| Crystal | Space group | Functional | Remark | Largest atom-resolved magnetic moment [μ_B] | Volume magnetization μ_0M [T] | Magnitude of the spin polarization at the Fermi level [%] | Energy by which FM order is favored over the best competing order [meV per magnetic atom] |
|---|---|---|---|---|---|---|---|
| Ce3OsSi (cerium osmium silicide) | Fmmm | r2SCAN | the magnetic order is undecided | 0.78 | 0.24 | 44 | 1 |